Computed values

[r²SCAN] Li4CuPu3S8 (R-3m): nearest neighbours (Cu–S) = 2.63 Å, nearest neighbours (Li–S) = 2.67 Å, nearest neighbours (Pu–S) = 2.71 Å
[r²SCAN] La₄InSn₃ (Pmm2): plasma frequency = 2.11 eV, rms Fermi velocity = 2.96 ×10⁵ m/s, resistivity times mean free path = 36.3 ×10⁻¹⁶ Ω m², lowest plasma frequency = 0.98 eV, highest plasma frequency = 3.22 eV, resistivity times mean free path along best axis = 16.4 ×10⁻¹⁶ Ω m²
[r2SCAN+rVV10 shifted to the HSE06 gap] C₂H₁₀Ga₂Ge₄N₂O₁₂ (P1̄): onset of direct absorption at 1 per μm = 5.79 eV, theoretical onset above band gap = 0.12 eV, onset of direct absorption at 10 per μm = 6.31 eV, direct absorption at 589 nm = 0.00 per μm, efficiency of an ideal solar cell 0.5 μm thick by direct absorption = 0.0 %
[r2SCAN+U] Mn₃O₂(BO₃) (P2/m): elastic constant (C46) = 2.1 GPa
[r²SCAN] YVRu₂ (P4/mmm): nearest neighbours (V–Ru) = 2.60 Å, nearest neighbours (Y–Ru) = 2.97 Å
[r²SCAN] Pd₂MoO₆ (P4₂/mnm): theoretical least direct gap = 0.29 eV
[r2SCAN+rVV10 shifted to the HSE06 gap] C₁₆H₁₅N₅O (P1̄): refractive index at 589 nm (at 46° from c) = 1.62, refractive index at 589 nm (at 20° from a) = 1.84, refractive index at 589 nm (at 46° from b) = 2.02
[r²SCAN] Ca₂NiPtZn (Imm2): elastic constant (C11) = 134 GPa, elastic constant (C12) = 43.5 GPa, elastic constant (C13) = 77.2 GPa, elastic constant (C22) = 108 GPa, elastic constant (C23) = 44.0 GPa, elastic constant (C33) = 134 GPa
[r²SCAN] RhAg2Zn3 (Cmmm): energy of formation = -0.2 eV/atom
[r2SCAN shifted to the HSE06 gap + SOC] ZrI₄ (C2/c): refractive index at 589 nm (nearly perpendicular to the ab plane) = 2.61, refractive index at 589 nm (along b) = 2.70, refractive index at 589 nm (at 9° from a) = 2.71
[r²SCAN] KPuMo₂O₈ (P3̄m1): volume = 19 Å³/atom
[r2SCAN+rVV10] (H3O)2HfF6 (C2/c): electron mass (along c) = 18 m_e
[r²SCAN] Rb₂InGaF₆ (R3̄): energy of formation = -2.8 eV/atom
[r2SCAN+rVV10] RhAuBi₆ (R3̄): permittivity at 633 nm (ε1) = -15, permittivity at 633 nm (ε2) = 24
[r2SCAN+rVV10] Rb₂Np₂Se₅ (Cmce): energy of formation = -1.6 eV/atom
[r²SCAN] Nd₃Os₄Ge₁₃ (Pm3̄n): electrons per atom (filled shells, Ge 4p) = 2.6, band centre from the Fermi level (filled shells, Ge 4p) = -3.39 eV